Calculated properties

aluminum nitride in P6₃mc, no. 186, H interstitial at the perfect 1/3⟨11-20⟩(0001) screw dislocation, Burgers vector 1/3⟨11-20⟩, line along ⟨11-20⟩, core structure: shuffle set, in the middle of a six-membered ring, one defect per 12.4 Å of line | r2SCAN meta-GGA | nearest-neighbor distance of H at the dislocation core, charge state +1 1.02 Å | Löwdin charge on H at the dislocation core in charge state +1 0.27 e | distance of the lowest-energy site from the dislocation core centre, charge state +1 1.7 Å | excess Voronoi volume, in the undecorated dislocation core, of the lowest-energy site for defect charge +1 1.8 %
gallium nitride in P6₃mc, no. 186, N-site H at an a+c mixed threading dislocation (TMD), 1/3⟨11-23⟩(11̄00) slip system, dislocation line along [0001], lowest-energy core configuration found, 1 defect per 10.4 Å of dislocation length | r2SCAN meta-GGA | d_min(H–X) in bulk, X = any neighboring atom, charge state +2 2.09 Å | net charge on the hydrogen atom from Löwdin population analysis, for the bulk defect with total charge +2 -0.15 e